{"compound": "CaNbIr2Al", "space_group": "I-4m2", "system": "(100) surface plane, 4.1 Å thick film", "method": "PBEsol+DMFT", "calculated band gap [eV]": 0.00}
{"compound": "CaYAuGe", "space_group": "F-43m", "system": "(110) surface plane, 7.5 Å thick film", "method": "GGA-PBEsol", "calculated band gap [eV]": 0.00}
{"compound": "Sc3Rh2Ag", "space_group": "P4/mmm", "method": "GGA-PBEsol", "calculated band gap [eV]": 0.00}
{"compound": "Rh3Ni", "space_group": "I4/mmm", "method": "HSE", "calculated band gap [eV]": 0.00}